With PET-OMat-S (machine-learned potential), we obtain for Zn_Rh⁰ in Rh4CuZnGa2 (P4/mmm, #123) (32-atom simulation cell, with respect to the elemental phases) a ΔE_f of 0.46 eV.
Calculations on Mo_Ga⁰ in MoGaO4 (I41md, #109) (36-atom simulation cell, with respect to the elemental phases) with r2SCAN+D3(BJ) (remark: doubtful: it includes the strain energy of another functional's geometry) yield a ΔE_f of 0.25 eV.
With r2SCAN+rVV10, we obtain for a neutral Sn-on-Cd antisite (site 2 of 2) in Cd3SnS4 (P4/mmm) (32-atom cell, from the pure elements) (remark: doubtful: it includes the strain energy of another functional's geometry) a ΔE_f of 0.66 eV.
Calculations on Ga_V⁰ in ScV2Ga4 (I4/mmm, #139) (28-atom simulation cell, with respect to the elemental phases) with PBEsol yield a ΔE_f of 1.11 eV.
Calculations on a neutral As-on-P antisite (site 2 of 2) in GaAl6P4As3 (Imm2) (28-atom cell, from the pure elements) with HSE06 (remark: doubtful: it includes the strain energy of another functional's geometry) yield a ΔE_f of 0.23 eV.
Calculations on Vac_Te⁰ in PdTe (R-3m, #166) (28-atom cell, Te-rich growth conditions) with vdW-DF-cx (remark: doubtful: it includes the strain energy of another functional's geometry) yield a ΔE_f of 1.73 eV.
Calculations on As_Ga⁰ (site 3 of 6) in Ga6AlAs6Sb (R3m, #160) (42-atom simulation cell, with respect to the elemental phases) with PBEsol yield a ΔE_f of 1.97 eV.
With r2SCAN+SOC, we obtain for Vac_Al⁰ in AgCu2Al (P4mm, #99) (32-atom simulation cell, with respect to the elemental phases) (remark: doubtful: it includes the strain energy of another functional's geometry) a ΔE_f of 1.25 eV.